First-principles data

With r2SCAN+rVV10, we obtain for Y5AuTe4 (I4/m) a mean Bader charge (Y) of 1.71 e, a mean Bader charge (Au) of -2.54 e and a mean Bader charge (Te) of -1.50 e.
With r2SCAN, we obtain for cubic TiCu$_{4}$Sn (No. 216) an absorption of a small sphere in water (400 to 700 nm) of 12 μm²/μm³ and an absorption of a small sphere in water (700 to 1350 nm) of 2.0 μm²/μm³.
With r2SCAN, we obtain for orthorhombic YMgB (No. 63) an interband ε2 (0.5 eV) of 54, an interband ε2 (0.75 eV) of 28, an interband ε2 (1 eV) of 23, an interband ε2 (1.25 eV) of 23, an interband ε2 (1.5 eV) of 31 and an interband ε2 (2 eV) of 16.
Calculations on monoclinic SrCaPb$_{2}$Cl$_{8}$ (No. 10) with r2SCAN+rVV10 yield a field gradient Vzz (Sr) of 3.49 ×10²¹ V/m², a field gradient's asymmetry (Sr) of 0.47, a quadrupole coupling size (Sr) of 25.7 MHz, a highest NQR line (Sr) of 4.21 MHz, a field gradient Vzz (Ca) of 0.91 ×10²¹ V/m² and a field gradient's asymmetry (Ca) of 0.60.